{"compound": "Ti2V5Al", "space_group": "P4/mmm, tetragonal", "system": "element: Al, hole: whole", "method": "r2SCAN, with a whole hole", "cross-section σ at the first aluminum K-edge NEXAFS peak with a full 1s hole [Mb]": 0.266}